Computed values

| crystal | system | theory | length of the new B-O bond in the product [Å] |
|---|---|---|---|
| α-Al$_{2}$O$_{3}$(0001) hydroxylated to 15.3 bridging OH/nm² | reaction O-BCl2* + H2O → O-BCl(OH)* + HCl (co-reactant's ligand exchange; following O-H* + BCl3 → O-BCl2* + HCl; the grafted B is bonded to one O of the surface), 1.37 nm² cell | r²SCAN+rVV10 | 1.36 |